DFT results

Task: estimate the TPSS result for SbNbO4 (Cmmm) (remark: doubtful: it includes the strain energy of another functional's geometry).
Answer: formation energy -1.97 eV per atom

Task: estimate the PET-MAD-S 1.6 (machine-learned potential) result for tetragonal ZrWTe$_{8}$ (P422).
Answer: formation energy -0.32 eV per atom

Task: estimate the DFT-PBE result for hexagonal Fe$_{2}$SeTe (P$\bar{6}$m2).
Answer: formation energy 0.04 eV per atom

Q: What does DFT-PBE give for monoclinic SrPtCoAs$_{2}$ (P2$_{1}$/c)?
A: The formation energy is -0.63 eV per atom.

Task: estimate the DFT-r2SCAN result for rhombohedral In$_{2}$NP (R3m).
Answer: formation energy -0.05 eV per atom

Q: What does DFT-r2SCAN give for monoclinic MgZnSi$_{2}$O$_{6}$ (Cm)?
A: The formation energy is -2.49 eV per atom.

Task: estimate the DFT-PBE result for rhombohedral GeHgTe$_{2}$ (R$\bar{3}$m).
Answer: formation energy -0.05 eV per atom

Q: What does DFT-PBE give for tetragonal TaNb$_{2}$SbO$_{10}$ (P4mm) (remark: doubtful: it includes the strain energy of another functional's geometry)?
A: The formation energy is -2.10 eV per atom.

Q: What does SevenNet-0 (machine-learned potential) give for rhombohedral KVSe$_{2}$ (R3m)?
A: The formation energy is -0.89 eV per atom.

Q: What does DFT-PBE give for Ga2YBN4 (Cm) (remark: doubtful: it includes the strain energy of another functional's geometry)?
A: The formation energy is -0.35 eV per atom.

Task: estimate the DFT (LDA) result for monoclinic BiSbAs$_{2}$O$_{8}$ (Pm) (remark: doubtful: it includes the strain energy of another functional's geometry).
Answer: formation energy -1.57 eV per atom

Task: estimate the DFT-PBEsol result for rhombohedral BaZrO$_{2}$F$_{2}$ (R3m) (remark: doubtful: it includes the strain energy of another functional's geometry).
Answer: formation energy -3.45 eV per atom